Calculated properties

ordered AuN2Te0.5Se0.5 (P1, #1)
functional: PBEsol+D3
remark: doubtful: it includes the strain energy of another functional's geometry
energy of mixing from AuN2Te and AuN2Se in the P-1 structure: 1.247 meV/atom